First-principles data

We ran r2SCAN+rVV10 with HSE06 band edges on the MgGeN<sub>2</sub>(010) [Pna2<sub>1</sub>]/Lu<sub>2</sub>WO<sub>6</sub>(100) [P2/c] heterointerface and found that its valence offset (film less substrate) is 2.12 eV and its conduction offset (film less substrate) is 1.55 eV.